Calculated properties

formula; symmetry; functional; remark; result
MgHgS2; I-42d; PBEsol; doubtful; static dielectric constant ε0 12
Zn3Se2Te; Imm2; LDA; -; lowest optical phonon frequency at Γ (imaginary shown as negative) 59.23 cm^-1
TaTiVCu; Ama2; r2SCAN; -; "DOS within ~0.4 eV of EF 0.990 states/eV per atom; maximum zone-centre vibrational frequency of the computational cell 350.7 cm^-1; Ti2VCu–Ta2VCu mixing energy (P42/mmc endmembers as reference) -15.66 meV/atom"
HfAl2Si; Cmcm; r2SCAN; -; atomic volume 16 Å3/atom